Simulation summary

Calculations on monoclinic Ag3Cd2BiO6 (C2/m) with v2-sregTM yield a density of states N(E) averaged over approximately EF ± 0.4 eV of 0.213 states/eV per atom. With HISS, we obtain for the (100) surface of SrSnS2 (Pmn21) (6.2 Å film) a calculated energy gap of 0.00 eV. Calculations on hexagonal Ta2Mn3Si (P63/mmc) with PET-OMat-S (machine-learned potential) yield a c44 of 85.82 GPa, a Poisson's ratio νH in the Hill approximation of 0.313, a longitudinal wave velocity of the polycrystalline aggregate of 5.210 km s⁻¹, an aggregate shear-wave velocity VS of 2.720 km s⁻¹ and an elastic Debye temperature θD of 383.4 K. Calculations on monoclinic NiPt7Al4 (Pm) with PET-OMat-S (machine-learned potential) yield a Hill-averaged shear modulus GH of 66.36 GPa, a modulus of elasticity (Hill average) of 178.8 GPa, a max. Γ phonon freq. (computed cell) of 333.1 cm-1, an E_mix (ref. Pt2Al and Ni2Al, both Pnma) of -9.653 meV per atom, a Poisson's ratio νH in the Hill approximation of 0.347 and a longitudinal wave velocity of the polycrystalline aggregate of 4.407 km s⁻¹.